Computed values

| Formula | Space group | System | Functional | Remark | Result |
|---|---|---|---|---|---|
| Fe<sub>2</sub>Al<sub>3</sub>Si | Fd-3m | - | AM05 | - | density of states within about 0.4 eV of the Fermi level 0.597 states/eV per atom |
| VW<sub>2</sub>B<sub>2</sub> | P4/mbm | Hf<sub>V</sub> center, 1 out of 6 | GGA-PBEsol | - | density of states within about 0.4 eV of the Fermi level 0.452 states/eV per atom |
| Ni<sub>5</sub>SnGe | P4/mmm | Si<sub>Ge</sub> center, 1 out of 4 | N12 | doubtful: the average over energy may be far from the value at the Fermi level itself, and can even change the other way | density of states within about 0.4 eV of the Fermi level 0.410 states/eV per atom |
| Mg<sub>10</sub>LaPd<sub>2</sub> | P-1 | - | r²SCAN+SOC | - | density of states within about 0.4 eV of the Fermi level 0.489 states/eV per atom |
| Sc<sub>9</sub>ZrIn<sub>2</sub> | P4/mmm | - | GGA-PBEsol | - | density of states within about 0.4 eV of the Fermi level 1.338 states/eV per atom; shear modulus (Hill average) 36.93 GPa; Young's modulus (Hill average) 93.34 GPa; elastic constant C11 97.94 GPa; elastic constant C12 48.55 GPa; elastic constant C13 50.53 GPa |
| Ta<sub>4</sub>CuGa | I422 | Mn<sub>Cu</sub> center, 1 out of 4 | HSE12 | - | density of states within about 0.4 eV of the Fermi level 0.461 states/eV per atom |
| TaNbGa | Fmm2 | - | N12 | - | density of states within about 0.4 eV of the Fermi level 0.849 states/eV per atom; energy of mixing from Nb2Ga and Ta2Ga in the I4/mmm structure 1.014 meV/atom |
| SrMn<sub>2</sub>Ge<sub>2</sub> | I4/mmm | - | AM05 | - | density of states within about 0.4 eV of the Fermi level 0.798 states/eV per atom; spin polarisation near the Fermi level -17.85 %; largest spin moment on one atom 3.312 μB |
| Zr<sub>4</sub>Ru<sub>7</sub>Ge<sub>6</sub> | Im-3m | neutral V<sub>Zr</sub> center, 34-atom supercell | HSE | - | density of states within about 0.4 eV of the Fermi level 0.438 states/eV per atom |
| CuSbTe | P213 | Cl substituting for Te, 1 in 8 | r²SCAN+SOC | - | density of states within about 0.4 eV of the Fermi level 0.493 states/eV per atom |
| ordered CaMg<sub>0.5</sub>Zn<sub>1.5</sub> | R-3m | neutral Zn<sub>i</sub> center, 24-atom supercell | HSE | - | density of states within about 0.4 eV of the Fermi level 0.418 states/eV per atom |
| L12 Ni3Fe | Pm-3m | Au substituting for Fe, 1 in 8 | GGA-PBEsol | - | density of states within about 0.4 eV of the Fermi level 0.864 states/eV per atom; spin polarisation near the Fermi level -55.09 %; net spin moment of the cell 34.33 μB; largest spin moment on one atom 2.902 μB |
| V2Se3 | P21/m | P substituting for Se (3-fold site), 1 in 18 | HSE | doubtful: the cell isn't fully relaxed | density of states within about 0.4 eV of the Fermi level 0.331 states/eV per atom |
| Zr<sub>3</sub>FeSi<sub>3</sub> | C2/m | Mn<sub>Fe</sub> center, 1 out of 6 | HSE | - | density of states within about 0.4 eV of the Fermi level 0.308 states/eV per atom |
| Ta<sub>2</sub>WCo<sub>9</sub> | P-3m1 | - | vdW-DF3-opt1 | - | density of states within about 0.4 eV of the Fermi level 0.963 states/eV per atom |
| V2MoCo | Fm-3m | neutral Mo vacancy, 32-atom cell | r²SCAN+rVV10 | - | density of states within about 0.4 eV of the Fermi level 0.814 states/eV per atom; spin polarisation near the Fermi level 40.42 %; net spin moment of the cell 8.348 μB; largest spin moment on one atom 1.485 μB |
| Ba<sub>2</sub>MgAu | R3m | Pb<sub>Mg</sub> center, 1 out of 7 | GGA-PBEsol | - | density of states within about 0.4 eV of the Fermi level 0.927 states/eV per atom |
| ThSi2-type YSi<sub>2</sub> | I4<sub>1</sub>/amd | Pt<sub>Si</sub> center, 1 out of 20 | rev-vdW-DF2 | - | density of states within about 0.4 eV of the Fermi level 0.421 states/eV per atom |
| Ti3Nb2Al2 | R-3m | neutral Nb vacancy, 28-atom cell | r²SCAN | - | density of states within about 0.4 eV of the Fermi level 0.951 states/eV per atom |
| Ir5In2Sn5 | I4mm | Pb substituting for In, 1 in 6 | HSE | doubtful: the average over energy may be far from the value at the Fermi level itself, and can even change the other way | density of states within about 0.4 eV of the Fermi level 0.333 states/eV per atom |
| SrMgRh<sub>4</sub> | F-43m | Cu<sub>Rh</sub> center, 25% Cu-doped | r²SCAN | - | density of states within about 0.4 eV of the Fermi level 0.886 states/eV per atom |
| Hf<sub>5</sub>Cu<sub>3</sub> | P4/mmm | neutral Cu<sub>Hf</sub> center (8-fold site), 32-atom supercell | r²SCAN+SOC | - | density of states within about 0.4 eV of the Fermi level 0.681 states/eV per atom |
| MgCd<sub>2</sub>Sn<sub>2</sub>Se<sub>5</sub> | Cm | neutral V<sub>Se</sub> center (next to 3 Cd and 3 Mg), 30-atom supercell | GGA-PBEsol | doubtful: it relaxed to a cell whose proportions differ from the given one's by over 8% | density of states within about 0.4 eV of the Fermi level 0.083 states/eV per atom |
| Ti<sub>3</sub>AuAl<sub>2</sub> | P4/mmm | - | r²SCAN | - | density of states within about 0.4 eV of the Fermi level 0.834 states/eV per atom |